Calculated properties

formula; space group; theory; remark; ΔHf [eV/atom]
Co2RuSi6; P-3m1; DFT (PBE); doubtful: it includes the strain energy of another functional's geometry; -0.3